Computed values

compound  case  functional  remark  ground-state q_Bader(Ir) [e]  Bader atomic charge q(Ir) in the core-hole final state, hole charge counted [e]  highest minus lowest initial-state Ir 4f7/2 core-level shift (CLS) among like atoms [eV]
bare Ir(111)  surface Ir atom (bonded to 9 Ir, and to Cl of the adsorbate; level with the adsorbate-free surface's top heavy atom; one of 5 alike) beside the adsorbed product of the step MoCl5 → MoCl4* + Cl*, coverage 0.98 per nm²  r²SCAN on r²SCAN+rVV10 geometries  the product may have lower forms  0.05  -0.11  0.13